{"compound": "triclinic Ga10AlInP10As2", "space_group": "P1, no. 1", "system": "neutral Vac_P (site 6 of 10), 24-atom supercell, referenced to the pure elements", "method": "r²SCAN+D3(BJ)-ATM", "remark": "doubtful: it includes the strain energy of another functional's geometry", "formation enthalpy [eV]": 2.38}
{"compound": "monoclinic Mg2SnSiO6", "space_group": "Cc, no. 9", "method": "rSCAN", "remark": "doubtful: it includes the strain energy of another functional's geometry", "formation enthalpy [eV/atom]": -2.61}
{"compound": "orthorhombic HfSnGe2O8", "space_group": "Cmm2, no. 35", "system": "neutral Vac_O (site 4 of 4), 24-site supercell", "method": "PBEsol", "calculated largest energy gap near the Fermi level [eV]": 1.335, "calculated energy gap between occupied and unoccupied states [eV]": 1.335}
{"compound": "monoclinic SnGeS2Se2", "space_group": "Pm, no. 6", "system": "two-dimensional crystal, layer count 3", "method": "HSE06", "calculated electronic band gap [eV]": 0.59}